First-principles data

We ran the Bethe-Salpeter equation (on r²SCAN's bands, from G0W0's gap) on calcite-type BO3Sc (gap: G0W0) and found that its computed E_opt (lowest bright exciton, QP gap from G0W0) is 6.54 eV.